Calculated properties

| crystal | symmetry | system | theory | result |
|---|---|---|---|---|
| D023 MgAg$_{3}$ | - | spin-orbit: if heavy | phonons alone in r2SCAN, at 300 K | intrinsic (phonon-limited) resistivity ρ$_{e}$-ph at T = 300 K (r²SCAN plus SOC correction, if any) 3.60 μΩ cm; r2SCAN electron mean free path at 300 K, including any spin-orbit correction 32.5 nm |
| AcMgAl3 | I-4m2 | spin-orbit: if heavy | the Boltzmann equation for a metal (on r2SCAN's electron-phonon coupling, with PBEsol's spin-orbit correction) | intrinsic (phonon-limited) resistivity ρ$_{e}$-ph at T = 300 K (r²SCAN plus SOC correction, if any) 29.66 μΩ cm; minimum over directions of the phonon-limited resistivity ρ at 300 K (r2SCAN, with SOC correction if any) 28.35 μΩ cm; resistivity anisotropy ρ$_{max}$/ρ$_{min}$ (r2SCAN, with any spin-orbit correction) 1.15; r2SCAN electron mean free path at 300 K, including any spin-orbit correction 9.9 nm; τ$_{Drude}$(300 K) 15.9 fs; r2SCAN square-wire resistivity ρ (w = 8 nm, T = 300 K, any SOC correction included) 59.6 μΩ cm |